DFT results

| compound | symmetry | case | method | thermopower at 900 K for a doping level of 1e+18 cm⁻³ [μV K⁻¹] | thermopower at 900 K for a doping level of 1e+19 cm⁻³ [μV K⁻¹] | thermopower at 900 K for a doping level of 1e+20 cm⁻³ [μV K⁻¹] | thermopower at 900 K for a doping level of 1e+21 cm⁻³ [μV K⁻¹] |
|---|---|---|---|---|---|---|---|
| SnCu2BaSeS3 | P1, No. 1 | n-type conduction | r2SCAN+SOC | -511 | -321 | -156 | -65 |
| AlAsO3 | R-3, No. 148 | hole carriers | r2SCAN+SOC | 693 | 495 | 300 | 129 |
| HgAsP | R3m, No. 160 | n-type conduction | HSE06+SOC | -311 | -407 | -239 | -95 |
| Sr2Sn(Se4)(OH)6·6H2O | P-1, No. 2 | n-type conduction | HSE06+SOC | -618 | -420 | -224 | -47 |